Calculated properties

formula	symmetry	case	theory	remark	result
(001) tetragonal Li-Au-Sn compound Li₂AuSn₂ surface	No. 141	9.8 Å thick film	BEEF-vdW	doubtful: it includes the strain energy of another functional's geometry	surface formation energy 0.90 J m-2
tetragonal lithium cadmium gallium sulfide (LiCd₂GaS₄)	No. 121	neutral cadmium-site vacancy (V_{Cd}), 32-atom supercell	LAK	-	net spin magnetic moment per cell 2 μB; highest spin magnetic moment among all atomic sites 0.279 μB
Cu2CdSnTe4	I-42m	Ag substituting for Cu, 1 in 8	DFT (r2SCAN)	-	unit-cell parameter a 6.290 Å; cell parameter along the c axis 12.41 Å; average bond length at the dopant site (4 nearest neighbors) 2.754 Å; relative change in volume per atom 1.427 %
Rb2NiS2	Immm	(100) surface, 10.3 Å film	DFT (r2SCAN)	-	surface formation energy 0.75 J m-2
(110) orthorhombic Au-Cu-Zn compound AuCu₂Zn surface	No. 25	10.8 Å thick film	MACE-MPA-0 (machine-learned potential)	-	surface formation energy 0.84 J m-2
hexagonal nickel germanide (Ni₂Ge)	No. 194	-	vdW-DF-cx	-	DOS near E_F (about ±0.4 eV) 0.586 states/eV per atom
tetragonal Rb₂ReFCl₅	No. 107	neutral fluorine-site vacancy (V_{F}), 36-atom supercell, referenced to the pure elements	SevenNet-0 (machine-learned potential)	-	E_form 3.13 eV
monoclinic Pb₅SSe₃Te	No. 8	-	DFT (r2SCAN)	doubtful	average electron effective mass 0.16 m_e
ThPtIn	P-62m	neutral Th-on-In antisite, 27-atom cell, from the pure elements	MACE-MPA-0 (machine-learned potential)	-	E_form 1.18 eV
magnesium lead sulfide (Mg₂PbS₃)	-	(112̄0) thin film, approximately 8 Å thick, indexed in the ordered unit cell, with Sn on the outermost Pb sites	DFT (r2SCAN)	-	IP 5.37 eV
(101̄1) trigonal Hf₂CN₄ surface	No. 164	5.7 Å thick film	hybrid DFT (HSE06)	-	E_vac − E_CBM 2.33 eV
monoclinic InGaAl₂NP₃	No. 8	-	DFT (r2SCAN)	-	formation energy -0.43 eV/atom